crystal  space group  system  theory  lattice parameter along the a axis [Å]  unit cell dimension c [Å]  D_calc [g cm⁻³]  average nearest-neighbour interatomic distance [Å]  minimum first-shell coordination distance d_min of Ru [Å]  maximum distance from Ru to its first-shell neighbors [Å]
Ba2LaRuO6  R-3  +2% uniaxial strain along [0001]  DFT-HSE06  6.018  14.93  6.495  2.155  1.951  1.951